HSE06 gives a neutral O vacancy (next to 2 Ge and 1 Si) in GeSiO4 (I41md) (48-atom cell) a calculated largest Eg near the Fermi energy of 4.436 eV and a calculated gap between the highest occupied and lowest unoccupied levels of 4.436 eV.